Mg5AgIn4 (P4/mmm), (110) surface, 6.9 Å film / r2SCAN meta-GGA / average nearest-neighbor distance 3.021 Å / geometric slab thickness excluding atomic radii 4.990 Å / minimum nearest-neighbour distance 2.765 Å
Ta2W4Mo (R-3m), Mn substituting for W (next to 3 Mo, 4 Ta and 7 W), 1 in 16 / PET-OMat-S (machine-learned potential) / energy of substitution 0.3 eV
Hg3STe2 (010) (Cmc2_1, #36), 7.7 Å thick film / HSE06 hybrid DFT / theoretical direct gap E_g,dir 1.419 eV
YCo4Sn2Ge4 (I-42m) / PET-OMat-S (machine-learned potential) / lowest Γ-point phonon frequency excluding acoustic modes (imaginary reported as negative) 48.42 1/cm
RbSrSb (P4/nmm) / vdW-DF2 / E_form -0.9 eV per atom
PdSeO3, neutral Pd vacancy in a sheet, 40-atom cell / BLYP / electron work function 5.4 eV
L12 FePd3 (Pm-3m), Rh substituting for Fe, 1 in 8 / r2SCAN meta-GGA (remark: doubtful) / total magnetization of the cell 32.55 μB
LaScPd2 (P4/mmm), (110) surface, 4.8 Å film / r2SCAN meta-GGA / density of states N(E) averaged over approximately E_F ± 0.2 eV 0.719 states/eV per atom
CdHg2ZnTe4 (R3m, #160), neutral mercury-on-tellurium antisite defect (Hg_Te) (next to 3 Cd and 1 Hg), supercell size: 32 atoms, reference: pure elements / DFT (PBEsol) / ΔE_f 1.7 eV
MgIrRhAl (110) (F-43m, #216), 6.4 Å thick film / vdW-DF2 / electron work function 4.7 eV
InGa3N2Sb2 (R3m, #160) / r²SCAN+D4 / E_form 0.1 eV per atom
Ta3Ru2Al (P4/mmm), neutral Ru vacancy, 24-atom cell, from the pure elements / PET-OMat-S (machine-learned potential) / ΔE_f 2.1 eV
LaCrF6 (Fm-3m, #225), neutral chromium-on-lanthanum antisite defect (Cr_La), 32 atoms/cell / DFT (PBEsol) / total magnetization of the cell 15 μB / largest atomic spin magnetic moment 2.641 μB
Rb2PdO2 (Immm, #71) / HSE06 hybrid DFT / E_form -1.0 eV per atom
Mg2Cu4Si2S2SbTe5 (P1, #1), two solute atoms near each other / r2SCAN meta-GGA (remark: doubtful) / pair interaction energy E_int (negative values indicate attraction) -0.311 eV
Tl5F3Br2 (C2/m, #12), sulfur atom occupying a fluorine lattice site (S_F) (4-fold site), 1 out of 9 / DSH / theoretical widest band gap in the vicinity of the Fermi level 1.012 eV / theoretical highest occupied to lowest unoccupied eigenvalue gap 1.006 eV
In2BP3 (I-4m2, #119), iron atom occupying an indium lattice site (Fe_In), 1 out of 10 / DFT (PBEsol) (remark: doubtful) / energy of substitution -0.7 eV
Zr2Ni2Li (P4/mbm, #127) / HSE06 hybrid DFT / density of states N(E) averaged over approximately E_F ± 0.4 eV 0.536 states/eV per atom
InGa2AlP4 (Pm, #6) / r2SCAN meta-GGA / cell parameter a 6.822 Å / lattice constant b 3.937 Å / length of lattice vector c 6.835 Å
CaMg4Au2 (P42/mnm), (001) surface, 4.4 Å film / r²SCAN+SOC (remark: doubtful) / electron work function 3.5 eV
Al7P3As4 (R3m), neutral Al-on-As antisite (site 2 of 4), 56-atom cell / r2SCAN meta-GGA (remark: doubtful) / total magnetization of the cell 0.222 μB / largest atomic spin magnetic moment 0.039 μB
SrTe (11-20) (P6_3/mmc, #194), 11.5 Å thick film / r²SCAN+SOC (remark: doubtful: it includes the strain energy of another functional's geometry) / specific surface energy 0.6 J m⁻²
WAlO4 (P2_1/c, #14) / DFT-LDA (remark: doubtful: it includes the strain energy of another functional's geometry) / E_form -2.8 eV per atom
Cu3Nb2O8 (P-1, #2), rhodium atom occupying a niobium lattice site (Rh_Nb), 1 out of 4 / PBEsol+DMFT (remark: not the ground state) / largest unscreened (instantaneous) d-shell local moment 1.522 μB